1. orthorhombic Sr3Fe2O5 (Immm): r2SCAN net spin moment 0.7 μB per atom
2. trigonal ordered Mg0.5Cd0.25Zn0.25O (P3m1): PBE computed bandgap 0.8 eV
3. C54-titanium disilicide, (0 0 1) face, film thickness 10.7 Å: LDA DOS near EF (about ±0.2 eV) 0.596 states/eV per atom
4. hexagonal BN (boron nitride) (P-6m2), ultrathin sheet, 4-layer: rev-vdW-DF2 mean nearest-neighbour distance 1.450 Å, distance between the outermost atomic planes 9.840 Å, mean interlayer distance 3.280 Å
5. AlB2-type zirconium boride, Ta incorporated on the Zr sublattice (Ta_Zr), sublattice concentration 1/8: MS2 (remark: doubtful: it includes the strain energy of another functional's geometry) substitution energy 1.1 eV
6. CuAu-ordered In0.5Ga0.5P (P-4m2): PBEsol computed bandgap 0.9 eV [lab value: In0.5Ga0.5P (phase not stated): band gap = 1.86 eV (lattice-matched to GaAs; varies with ordering)]
7. MoSeTe (P-3m1), sheet, 2 layers: LDA VBM depth below vacuum 5.7 eV
8. monoclinic MoReS3Se (Pm), ultrathin sheet, 2-layer: PBE+D3(BJ) DOS near EF (about ±0.2 eV) 0.466 states/eV per atom
9. trigonal AlBNP (P3m1), (11-20) face, film thickness 7.9 Å: MS2 computed smallest valence-to-conduction band gap at the same k-point 2.097 eV
10. monoclinic Ni3Al4 (C2/m), (0 0 1) face, film thickness 9.1 Å: PBEsol mean nearest-neighbour distance 2.379 Å, slab thickness d between the centres of the outermost atoms 7.417 Å, smallest interatomic separation 2.342 Å
11. MoP (P-6m2), (11-20) surface, 9.6 Å film: MS2 vacuum work function 4.6 eV
12. rhombohedral InAlO3 (R32), Pb incorporated on the In sublattice (Pb_In), sublattice concentration 1/8: LDA total spin moment per cell 0.919 μB, highest spin moment of any atom 0.125 μB
13. tetragonal Hf2PtNiGe2 (P-4m2), Au incorporated on the Ni sublattice (Au_Ni), sublattice concentration 1/4: r2SCAN (remark: doubtful) total spin moment per cell 0.154 μB, highest spin moment of any atom 0.018 μB
14. hexagonal NbW2CN2 (P-6m2): PBE DOS near EF (about ±0.2 eV) 0.291 states/eV per atom
15. monoclinic Sn3SSe5 (Cm), ultrathin sheet, 1L: LDA (remark: doubtful: it includes the strain energy of another functional's geometry) formation energy from the elements -0.3 eV/atom
16. tetragonal ordered BaHf0.5Zr0.5O3 (P4/mmm), neutral Zr vacancy (V_Zr), 40-atom host supercell: WC (remark: doubtful: the moment doesn't fit the electron count, so bands are partly filled on this k-mesh) computed widest band gap in the vicinity of the Fermi level 3.172 eV, computed HOMO-LUMO gap 0.000 eV